YRh5 (space group P6/mmm), r2SCAN structure by r2SCAN => G/A (ballistic) across (0001) 1.16 ×10¹⁵ S/m², G/A (ballistic) across (10-10) 0.870 ×10¹⁵ S/m², G/A (ballistic) across (11-20) 0.906 ×10¹⁵ S/m², G/A (ballistic) across (10-11) 1.12 ×10¹⁵ S/m²
clean ruthenium (0001) surface, reaction Ru(chd)(CO)3 → C9H7O3Ru* + H* (by C-H scission; Ru(chd)(CO)3 = tricarbonyl(1,3-cyclohexadiene)ruthenium) at a full inhibitor layer of ethanol (bound by EtOH → C2H5O* + ½ H2; 5.7 per nm²), 1.57 nm² cell by optB88-vdW//r2SCAN+rVV10 (remark: not checked against measurements; an unconfirmed saddle; the inhibitors move aside, over an unknown barrier) => saddle-point energy relative to the isolated reactants 1.21 eV, Ea from the adsorbed state 1.82 eV, change in transition-state energy on inhibition, inhibited minus uninhibited, most favourable site on each surface 3.35 eV
α-cristobalite SiO2(101) with 2.4 OSiMe3 and 2.4 OH per nm², reacted benzaldehyde (turned into C8H9O (with CH3 from the slab, on Si)), coverage 0.61 per nm² by r2SCAN on r2SCAN+rVV10 geometries (remark: one of several forms of this termination; other products may be lower) => ΔE_vac (adsorbate-covered minus adsorbate-free surface) -0.06 eV
Al-terminated NiAl(100) slab with Si substituted at one Al site 2.9 Å below the surface by rev-vdW-DF2 => Si height above the topmost atoms of the clean surface -2.89 Å, off-centre displacement of the silicon atom 0.03 Å, nearest-neighbor Si–Ni distance 2.42 Å, nearest-neighbor Si–Al distance 2.86 Å, QTAIM charge of Si 0.23 e, maximum atomic displacement d_max in the host 0.14 Å